At the r2SCAN+rVV10 level, tetragonal Cs2K4AsP (space group P4/mmm, no. 123) shows a density of 3.28 g/cm^3, an E_hull (compound itself excluded from the hull) of 1 meV/atom and an atomization energy per atom of 1.90 eV/atom.

At the r2SCAN+rVV10 level, monoclinic PdRuF7 (space group P2_1/m, no. 11) shows a density of 4.39 g/cm^3, an E_hull (compound itself excluded from the hull) of 48 meV/atom and an atomization energy per atom of 3.65 eV/atom.